{"formula": "YAl3", "sg": "P63/mmc, No. 194", "case": "off-stoichiometric, +0.2 at.% Y", "xc": "r2SCAN + dilute-defect thermodynamics", "remark": "this method missed its lab check on diffusion in compounds", "total effective activation energy (vacancy formation plus migration) for diffusion perpendicular to the c axis by Al vacancies at 300 °C [eV]": 3.00, "apparent basal-plane diffusion activation energy at 300 °C, Al antisite–vacancy complex mechanism, formation plus migration [eV]": 11.62, "apparent basal-plane diffusion activation energy at 300 °C, Y antisite–vacancy complex mechanism, formation plus migration [eV]": 2.54, "effective activation energy for Al interstitial-mediated diffusion in the basal plane at 300 °C (formation + migration) [eV]": 4.21}
{"formula": "Al3Os2", "sg": "I4/mmm, No. 139", "case": "off-stoichiometric, +0.2 at.% Os", "xc": "RPBE + dilute-defect thermodynamics", "remark": "the same calculation in r2SCAN missed its lab check on diffusion in compounds; uses lower magnetic states in which it wasn't relaxed", "Q_eff (Al vacancy, ∥ c, 300 °C), formation plus migration [eV]": 3.61}
{"formula": "AuAl2", "sg": "Fm-3m", "case": "0.2 at.% excess Al", "xc": "r2SCAN + dilute-defect thermodynamics", "remark": "this method missed its lab check on diffusion in compounds", "Q_eff (E_f + Em) for diffusion via Al vacancies at 300 °C [eV]": 3.13, "Q_eff (E_f + Em) for diffusion via Au vacancies at 300 °C [eV]": 3.17, "effective activation energy for diffusion via the Al antisite-vacancy pair at 300 °C (formation + migration) [eV]": 2.72, "effective activation energy for diffusion via the Au antisite-vacancy pair at 300 °C (formation + migration) [eV]": 5.73, "Arrhenius activation energy of diffusion by Al interstitials at 300 °C, including defect formation and migration [eV]": 2.27, "Arrhenius activation energy of diffusion by Au interstitials at 300 °C, including defect formation and migration [eV]": 3.82}
{"formula": "LaAl2", "sg": "Fd-3m, No. 227", "case": "off-stoichiometric, +0.2 at.% La", "xc": "RPBE + dilute-defect thermodynamics", "remark": "the same calculation in r2SCAN missed its lab check on diffusion in compounds", "Q_eff (E_f + Em) for diffusion via Al vacancies at 300 °C [eV]": 1.50, "Q_eff (E_f + Em) for diffusion via La vacancies at 300 °C [eV]": 2.99, "effective activation energy for diffusion via the Al antisite-vacancy pair at 300 °C (formation + migration) [eV]": 7.09, "effective activation energy for diffusion via the La antisite-vacancy pair at 300 °C (formation + migration) [eV]": 1.49, "effective activation energy for divacancy-mediated diffusion at 300 °C (formation + migration) [eV]": 3.68, "Arrhenius activation energy of diffusion by Al interstitials at 300 °C, including defect formation and migration [eV]": 3.55}
{"formula": "Ru2Al3", "sg": "I4/mmm", "case": "0.2 at.% excess Al", "xc": "RPBE + dilute-defect thermodynamics", "remark": "the same calculation in r2SCAN missed its lab check on diffusion in compounds; a lower path may exist; uses lower magnetic states in which it wasn't relaxed", "Q_eff (Al vacancy, ∥ c, 300 °C), formation plus migration [eV]": 4.55, "Q_eff (Ru vacancy, ∥ c, 300 °C), formation plus migration [eV]": 6.83, "effective activation energy for diffusion along c via the Ru antisite-vacancy pair at 300 °C (formation + migration) [eV]": 8.10, "total effective activation energy along c for diffusion by vacancy pairs (divacancies) at 300 °C, formation plus migration [eV]": 5.04, "Ea,eff for Al_i-mediated diffusion along [001] at 300 °C (formation + migration) [eV]": 5.86, "Ea,eff for Ru_i-mediated diffusion along [001] at 300 °C (formation + migration) [eV]": 7.08}
{"formula": "AuAl", "sg": "P21/m", "case": "0.2 at.% excess Al, cell with β = 92°", "xc": "r2SCAN + dilute-defect thermodynamics", "remark": "this method missed its lab check on diffusion in compounds", "effective activation energy at 300 °C of diffusion by the Al vacancy, formation plus migration (across (100)) [eV]": 2.11, "effective activation energy at 300 °C of diffusion by the Au interstitial, formation plus migration (across (100)) [eV]": 3.24}
{"formula": "AlHf", "sg": "Cmcm, No. 63", "case": "off-stoichiometric, +0.2 at.% Al", "xc": "r2SCAN + dilute-defect thermodynamics", "remark": "this method missed its lab check on diffusion in compounds", "Q_eff (Al vacancy, ∥ c, 300 °C), formation plus migration [eV]": 3.99, "Q_eff (Hf vacancy, ∥ c, 300 °C), formation plus migration [eV]": 4.17, "effective activation energy for diffusion along c via the Hf antisite-vacancy pair at 300 °C (formation + migration) [eV]": 6.34, "Ea,eff for Al_i-mediated diffusion along [001] at 300 °C (formation + migration) [eV]": 4.13, "Ea,eff for Hf_i-mediated diffusion along [001] at 300 °C (formation + migration) [eV]": 6.11}
{"formula": "copper dialuminide", "sg": "I4/mcm, No. 140", "case": "off-stoichiometric, +0.2 at.% Al", "xc": "PBEsol + dilute-defect thermodynamics", "remark": "the same calculation in r2SCAN missed its lab check on diffusion in compounds", "total effective activation energy (vacancy formation plus migration) for diffusion perpendicular to the c axis by Al vacancies at 300 °C [eV]": 2.13, "total effective activation energy (vacancy formation plus migration) for diffusion perpendicular to the c axis by Cu vacancies at 300 °C [eV]": 1.80, "apparent basal-plane diffusion activation energy at 300 °C, Al antisite–vacancy complex mechanism, formation plus migration [eV]": 1.84, "effective activation energy for Al interstitial-mediated diffusion in the basal plane at 300 °C (formation + migration) [eV]": 2.14, "effective activation energy for Cu interstitial-mediated diffusion in the basal plane at 300 °C (formation + migration) [eV]": 2.91}
{"formula": "TiAl2", "sg": "Cmmm, No. 65", "case": "Al content 0.2 at.% above stoichiometry, b axis longer than a", "xc": "PBEsol + dilute-defect thermodynamics", "remark": "the same calculation in r2SCAN missed its lab check on diffusion in compounds", "Q_eff (Al vacancy, ∥ c, 300 °C), formation plus migration [eV]": 3.17, "effective activation energy for diffusion along c via the Al antisite-vacancy pair at 300 °C (formation + migration) [eV]": 3.38, "effective activation energy for diffusion along c via the Ti antisite-vacancy pair at 300 °C (formation + migration) [eV]": 5.55, "Ea,eff for Al_i-mediated diffusion along [001] at 300 °C (formation + migration) [eV]": 3.59}